Simulation summary

According to HSE, BaBO3 in No. 1 (at a pressure of 4.5 GPa) has a calculated bandgap energy of 5.04 eV.

At the HISS+SOC level, Sc2CF2 MXene in P-3m1 (on the lattice of In2CF2) shows a calculated bandgap energy of 2.58 eV.

According to vdW-DF2, LaMg2Ag4 in I4/mmm has an atomic volume of 23.0 Å^3/atom.

At the LDA level, AuInSe2 in No. 166 shows an atomic volume of 26.9 Å^3/atom.

According to HSE, TlNaS in No. 129 has a density of 5.561 g/cc, a mean distance to the closest neighbouring atom of 2.814 Å, an a-axis length of 4.771 Å, a c-axis lattice parameter of 6.807 Å and a mean Tl-site bond distance (CN = 9) of 3.389 Å.

According to GGA-PBEsol, Tl2Te in No. 12 (with the lattice vectors of In2Te) has a calculated bandgap energy of 0.00 eV.

At the LDA level, half-Heusler LiAlSn (remark: doubtful: the gap is so narrow that the bands may be crossed or inverted) shows a calculated min. direct gap of 1.208 eV.

According to GGA-PBEsol, BaIn4GeSi2 in No. 123 has a density of states within about 0.2 eV of the Fermi energy of 0.414 states/eV per atom, a Hill-averaged shear modulus GH of 7.65 GPa, a polycrystalline Young's modulus (Hill) of 21.75 GPa, an elastic tensor component C11 of 56.84 GPa, an elastic tensor component C12 of 32.29 GPa and an elastic tensor component C13 of 45.53 GPa.

According to PET-OMat-S (machine-learned potential), Rb2TeBr4I2 in No. 87 has an elastic tensor component C44 of 3.71 GPa, a Poisson's ratio (Voigt–Reuss–Hill average) of 0.279, a speed of sound (longitudinal, polycrystalline) of 1.706 km s⁻¹, a transverse sound velocity vt of the polycrystalline aggregate of 0.945 km s⁻¹ and a Debye characteristic temperature from elastic data of 90.13 K.

At the HSE level, MgSi5 in No. 187 shows a heat of formation of 0.56 eV atom⁻¹.

According to GGA-PBEsol, ScHf3Zr2 in No. 189 has an atomic volume of 22.0 Å^3/atom.

According to HSE, Pb2BiSbSe5 in No. 8 (with the lattice vectors of Sn2BiSbSe5) has a calculated bandgap energy of 0.59 eV.